amorphous gallium-zinc oxide (1:5 Ga:Zn), O atom (bonded to 4 Zn; 3.14 Å from the defect) at an O vacancy (charge 0; the missing O was bonded to 1 Ga and 2 Zn; nearest metals Ga at 1.5 Å, Zn at 1.5 Å, Zn at 1.8 Å, Ga at 3.1 Å and Zn at 3.2 Å) by LAK on r2SCAN geometries (remark: such values missed their lab check; a learned potential made the glass) => ¹⁷O quadrupole coupling constant (C_Q) -0.50 MHz
amorphous indium-zinc oxide (1:5 In:Zn), O atom (of a hydroxyl; neighbours Zn at 1.97 Å (which has 5 O), Zn at 2.05 Å (5 O), Zn at 2.09 Å (5 O); H at 0.969 Å; 0.97 Å from the defect) at interstitial H (charge +1; as a hydroxyl; nearest metals Zn at 2.4 Å, Zn at 2.5 Å, Zn at 2.5 Å, Zn at 2.6 Å and Zn at 2.6 Å) by HSE06 on r2SCAN geometries (remark: such values missed their lab check; a learned potential made the glass; includes a lasting rearrangement of the glass) => ¹⁷O quadrupole coupling constant (C_Q) -6.69 MHz, η$_Q$ 0.11
amorphous gallium-zinc oxide (2:1 Ga:Zn), O atom (bonded to 3 Ga and 1 Zn; 3.16 Å from the defect) at an O vacancy (charge 0; the missing O was bonded to 3 Ga; nearest metals Ga at 1.3 Å, Ga at 1.8 Å, Ga at 2.9 Å, Zn at 3.4 Å and Ga at 3.5 Å) by LAK on r2SCAN geometries (remark: such values missed their lab check; a learned potential made the glass; includes a lasting rearrangement of the glass; the sign means little, as η is near 1) => ¹⁷O quadrupole coupling constant (C_Q) -2.54 MHz
amorphous multicomponent oxide with In, Ga and Zn cations in a mole ratio of 3:1:1, O atom (bonded to 2 In and 2 Ga at 1.86 to 2.33 Å), no defects, quench #5 by r²SCAN (remark: such values missed their lab check; a learned potential made the glass) => ¹⁷O quadrupole coupling constant (C_Q) -3.00 MHz, η$_Q$ 0.77
amorphous multicomponent oxide with In, Ga and Zn cations in a mole ratio of 1:4:1, O atom (bonded to 2 In and 2 Ga; 3.39 Å from the defect) at an O vacancy (charge 0; the missing O was bonded to 3 In and 1 Ga; nearest metals Ga at 1.6 Å, In at 1.8 Å, In at 2.6 Å, In at 2.7 Å and Ga at 3.2 Å) by LAK on r2SCAN geometries (remark: such values missed their lab check; a learned potential made the glass) => ¹⁷O quadrupole coupling constant (C_Q) -2.27 MHz
amorphous gallium-zinc oxide (1:1 Ga:Zn), O atom (bonded to 2 Ga and 1 Zn; 2.86 Å from the defect) at an O vacancy holding one H (charge -1; as H on metal; the missing O was bonded to 2 Ga and 1 Zn; nearest metals Ga at 1.2 Å, Ga at 1.7 Å, Zn at 2.7 Å, Ga at 3.5 Å and Zn at 3.6 Å) by LAK on r2SCAN geometries (remark: such values missed their lab check; a learned potential made the glass; metals trap two of the electrons) => ¹⁷O quadrupole coupling constant (C_Q) -3.93 MHz
amorphous multicomponent oxide with In, Ga and Zn cations in a mole ratio of 2:1:2, O atom (bonded to 1 In and 2 Zn; 2.69 Å from the defect) at interstitial H (charge -1; as H on metal; nearest metals In at 1.8 Å, In at 2.0 Å, Zn at 2.4 Å, Zn at 2.7 Å and In at 3.2 Å) by r²SCAN (remark: such values missed their lab check; a learned potential made the glass; usually not the lowest form at this charge) => ¹⁷O quadrupole coupling constant (C_Q) -3.30 MHz, η$_Q$ 0.67
amorphous multicomponent oxide with In, Ga and Zn cations in a mole ratio of 2:1:3, O atom (bonded to 1 In and 3 Zn at 1.93 to 2.48 Å), no defects, quench #6 by HSE06 on r2SCAN geometries (remark: such values missed their lab check; a learned potential made the glass; the sign means little, as η is near 1) => ¹⁷O quadrupole coupling constant (C_Q) 2.66 MHz
amorphous indium-gallium oxide (1:2 In:Ga), O atom (bonded to 2 In and 1 Ga; 3.69 Å from the defect) at an O vacancy holding one H (charge -1; as H on metal; the missing O was bonded to 1 In and 3 Ga; nearest metals Ga at 1.4 Å, Ga at 2.0 Å, Ga at 2.3 Å, In at 3.1 Å and Ga at 3.3 Å) by r²SCAN (remark: such values missed their lab check; a learned potential made the glass; metals trap two of the electrons, and in HSE06 such forms are almost never as stable as charge +1) => ¹⁷O quadrupole coupling constant (C_Q) 5.25 MHz, η$_Q$ 0.17
amorphous In-Ga oxide (In:Ga = 2:1), O atom (bonded to 2 In and 1 Ga; 3.05 Å from the defect) at interstitial H (charge +1; as a hydroxyl; nearest metals In at 2.5 Å, Ga at 2.6 Å, In at 2.6 Å, Ga at 2.8 Å and In at 2.8 Å) by LAK on r2SCAN geometries (remark: such values missed their lab check; a learned potential made the glass) => ¹⁷O quadrupole coupling constant (C_Q) 4.39 MHz
amorphous In-Ga-Zn oxide (In:Ga:Zn = 10:1:1), O atom (bonded to 3 In; 3.56 Å from the defect) at interstitial H (charge -1; as H on metal; nearest metals Zn at 1.9 Å, Ga at 2.0 Å, In at 2.1 Å, In at 3.1 Å and In at 3.1 Å) by r²SCAN (remark: such values missed their lab check; a learned potential made the glass; usually not the lowest form at this charge) => ¹⁷O quadrupole coupling constant (C_Q) 5.38 MHz, η$_Q$ 0.12
amorphous multicomponent oxide with In, Ga and Zn cations in a mole ratio of 2:3:1, O atom (bonded to 1 In, 1 Ga and 1 Zn; 2.92 Å from the defect) at an O vacancy holding one H (charge -1; as H on metal; the missing O was bonded to 2 In, 1 Ga and 1 Zn; nearest metals In at 2.1 Å, Zn at 2.1 Å, Ga at 2.3 Å, In at 2.9 Å and Ga at 3.4 Å) by LAK on r2SCAN geometries (remark: such values missed their lab check; a learned potential made the glass; it may ionize in a larger cell; metals trap two of the electrons, and in HSE06 such forms are almost never as stable as charge +1) => ¹⁷O quadrupole coupling constant (C_Q) 4.44 MHz